{"formula": "NiAs-type PtSn", "case": "W replacing Pt (WPt), 1 out of 16", "xc": "PBEsol", "near-Fermi-level density of states (DOS, window half-width ≈ 0.4 eV) [states/eV per atom]": 0.413}
{"formula": "C₅Hf₆O", "sg": "C2/m, no. 12", "case": "neutral Hf monovacancy (VHf) (site 1 of 2), 36-atom supercell", "xc": "HISS", "near-Fermi-level density of states (DOS, window half-width ≈ 0.4 eV) [states/eV per atom]": 0.086}
{"formula": "B2 InRh", "case": "Cd replacing Rh (CdRh), 1 out of 16", "xc": "optPBE-vdW", "near-Fermi-level density of states (DOS, window half-width ≈ 0.4 eV) [states/eV per atom]": 0.537}
{"formula": "Rh₆SnW", "sg": "P4/mmm, no. 123", "case": "neutral W monovacancy (VW), 32-atom supercell", "xc": "HSE12", "near-Fermi-level density of states (DOS, window half-width ≈ 0.4 eV) [states/eV per atom]": 0.467}
{"formula": "CoZn₄Zr", "sg": "Pmma, no. 51", "case": "Cu replacing Co (CuCo), 12.5% Cu doping", "xc": "HSEsol", "near-Fermi-level density of states (DOS, window half-width ≈ 0.4 eV) [states/eV per atom]": 0.344}
{"formula": "In₂Pt₃Sb", "sg": "Cmcm, no. 63", "xc": "PBEsol", "near-Fermi-level density of states (DOS, window half-width ≈ 0.4 eV) [states/eV per atom]": 0.367, "shear modulus (VRH average) [GPa]": 38.78, "modulus of elasticity (Hill average) [GPa]": 106.5, "VRH Poisson's ratio": 0.374, "longitudinal wave speed cL in a polycrystal [km/s]": 3.854, "S-wave velocity of the polycrystalline material [km/s]": 1.732}
{"formula": "Au₄Ba₂Ga₃Sb", "sg": "P4̄m2, no. 115", "xc": "PBEsol", "near-Fermi-level density of states (DOS, window half-width ≈ 0.4 eV) [states/eV per atom]": 0.501}
{"formula": "Ge₄Ir₃La₂Mg", "sg": "P4̄m2, no. 115", "xc": "HSE06", "near-Fermi-level density of states (DOS, window half-width ≈ 0.4 eV) [states/eV per atom]": 0.448}
{"formula": "Co₈Ge", "sg": "I4/mmm, no. 139", "case": "neutral H interstitial (Hᵢ), 27-atom supercell", "xc": "r2SCAN", "near-Fermi-level density of states (DOS, window half-width ≈ 0.4 eV) [states/eV per atom]": 0.793, "electron spin polarization in an energy window around EF [%]": -64.55, "net magnetic moment of the simulation cell (spin only) [Bohr magnetons]": 41.87, "maximum spin magnetic moment on a single atom [Bohr magnetons]": 1.891}
{"formula": "Nb₄Si₃Ta", "sg": "I4/mcm, no. 140", "xc": "r2SCAN", "near-Fermi-level density of states (DOS, window half-width ≈ 0.4 eV) [states/eV per atom]": 0.514}
{"formula": "V3Mo5", "sg": "Im-3m", "case": "neutral Mo vacancy (next to 8 Mo), 32-atom cell", "xc": "PBEsol", "near-Fermi-level density of states (DOS, window half-width ≈ 0.4 eV) [states/eV per atom]": 0.772}
{"formula": "AuCo₃Sb₁₂", "sg": "R3̄, no. 148", "xc": "SCAN+rVV10", "near-Fermi-level density of states (DOS, window half-width ≈ 0.4 eV) [states/eV per atom]": 0.429}
{"formula": "La₃Ni₈Sn", "sg": "Cm, no. 8", "case": "neutral Ni monovacancy (VNi) (site 1 of 4), 36-atom supercell", "xc": "PBEsol", "near-Fermi-level density of states (DOS, window half-width ≈ 0.4 eV) [states/eV per atom]": 0.707}
{"formula": "Ga₂InPd₈", "sg": "Immm, no. 71", "case": "Au replacing Pd (AuPd) (next to 2 Ga, 2 In and 7 Pd), 1 out of 24", "xc": "optPBE-vdW", "near-Fermi-level density of states (DOS, window half-width ≈ 0.4 eV) [states/eV per atom]": 0.388}
{"formula": "Zr3Nb5C4N4", "sg": "P1", "xc": "PBEsol", "near-Fermi-level density of states (DOS, window half-width ≈ 0.4 eV) [states/eV per atom]": 0.324}
{"formula": "Ag₄MgY₃", "sg": "P4/mmm, no. 123", "case": "Sr replacing Y (SrY) (site 3 of 3), 1 out of 12", "xc": "PBEsol", "near-Fermi-level density of states (DOS, window half-width ≈ 0.4 eV) [states/eV per atom]": 0.732}
{"formula": "CoFeMn₂N₄", "sg": "I4̄, no. 82", "case": "Zn replacing Mn (ZnMn) (site 1 of 2), 1 out of 8", "xc": "HSE06", "near-Fermi-level density of states (DOS, window half-width ≈ 0.4 eV) [states/eV per atom]": 0.305}
{"formula": "C₆MoSi₄W", "sg": "P3m1, no. 156", "case": "neutral C monovacancy (VC) (site 2 of 6), 48-atom supercell", "xc": "TM", "near-Fermi-level density of states (DOS, window half-width ≈ 0.4 eV) [states/eV per atom]": 0.329}
{"formula": "Ir3Ni5Si8", "sg": "Cm", "case": "Pt substituting for Ir (6-fold site), 1 in 6", "xc": "r2SCAN", "near-Fermi-level density of states (DOS, window half-width ≈ 0.4 eV) [states/eV per atom]": 0.228}
{"formula": "ZrCo2Zn", "sg": "Fm-3m", "case": "Al substituting for Co, 1 in 16", "xc": "optPBE-vdW", "near-Fermi-level density of states (DOS, window half-width ≈ 0.4 eV) [states/eV per atom]": 0.643}
{"formula": "Fe6PtPdNi4", "sg": "P4mm", "xc": "HSEsol", "near-Fermi-level density of states (DOS, window half-width ≈ 0.4 eV) [states/eV per atom]": 0.427, "electron spin polarization in an energy window around EF [%]": -49.29, "maximum spin magnetic moment on a single atom [Bohr magnetons]": 3.338}
{"formula": "AsP₂Pd₃Sr₂", "sg": "Immm, no. 71", "case": "neutral Sr monovacancy (VSr) (next to 4 As, 2 P and 8 Pd), 32-atom supercell", "xc": "rev-vdW-DF2", "near-Fermi-level density of states (DOS, window half-width ≈ 0.4 eV) [states/eV per atom]": 0.440}
{"formula": "Au₅In₃", "sg": "Cmcm, no. 63", "case": "neutral H interstitial (Hᵢ), 32-atom supercell", "xc": "r2SCAN", "near-Fermi-level density of states (DOS, window half-width ≈ 0.4 eV) [states/eV per atom]": 0.305}
{"formula": "CoNi₆Pd", "sg": "Cmmm, no. 65", "case": "Cu replacing Ni (CuNi) (site 3 of 3), 1 out of 24", "xc": "r2SCAN", "near-Fermi-level density of states (DOS, window half-width ≈ 0.4 eV) [states/eV per atom]": 1.026, "electron spin polarization in an energy window around EF [%]": -72.44, "net magnetic moment of the simulation cell (spin only) [Bohr magnetons]": 25.9, "maximum spin magnetic moment on a single atom [Bohr magnetons]": 2.011}
{"formula": "Ag₅Pt₄", "sg": "I4/mmm, no. 139", "case": "neutral Ag-on-Pt antisite defect (AgPt), 27-atom supercell", "xc": "HSE06", "near-Fermi-level density of states (DOS, window half-width ≈ 0.4 eV) [states/eV per atom]": 0.353}
{"formula": "Hf₃P", "sg": "I4̄, no. 82", "case": "Ti replacing Hf (TiHf) (14-fold site), 8.33% Ti doping", "xc": "PBEsol", "near-Fermi-level density of states (DOS, window half-width ≈ 0.4 eV) [states/eV per atom]": 0.733}
{"formula": "Ge₃La₂Pt₂", "sg": "P2₁/m, no. 11", "case": "Y replacing La (YLa) (9-fold site), 1 out of 8", "xc": "HSE12s", "near-Fermi-level density of states (DOS, window half-width ≈ 0.4 eV) [states/eV per atom]": 0.305}
{"formula": "η2-AlCu", "sg": "C2/m", "xc": "r2SCAN", "remark": "doubtful", "near-Fermi-level density of states (DOS, window half-width ≈ 0.4 eV) [states/eV per atom]": 0.184}
{"formula": "V-phase AlSc₂Si₂", "case": "Cd replacing Al (CdAl), 1 out of 6", "xc": "LDA+SOC", "near-Fermi-level density of states (DOS, window half-width ≈ 0.4 eV) [states/eV per atom]": 0.357}
{"formula": "Al₁₂NiRu", "sg": "Amm2, no. 38", "case": "neutral interstitial Ni (Niᵢ), 28-atom supercell", "xc": "LDA", "near-Fermi-level density of states (DOS, window half-width ≈ 0.4 eV) [states/eV per atom]": 0.397}
{"formula": "Fe₃Ge", "sg": "Pm3̄m, no. 221", "case": "Ag replacing Ge (AgGe), 25% Ag doping", "xc": "AM05", "near-Fermi-level density of states (DOS, window half-width ≈ 0.4 eV) [states/eV per atom]": 0.684, "electron spin polarization in an energy window around EF [%]": -40.88, "net magnetic moment of the simulation cell (spin only) [Bohr magnetons]": 27.42, "maximum spin magnetic moment on a single atom [Bohr magnetons]": 2.315}
{"formula": "UGeTe", "sg": "I4/mmm", "case": "Nb substituting for U, 10% Nb", "xc": "PBEsol", "near-Fermi-level density of states (DOS, window half-width ≈ 0.4 eV) [states/eV per atom]": 1.891, "electron spin polarization in an energy window around EF [%]": 71.83, "net magnetic moment of the simulation cell (spin only) [Bohr magnetons]": 16.79, "maximum spin magnetic moment on a single atom [Bohr magnetons]": 1.709}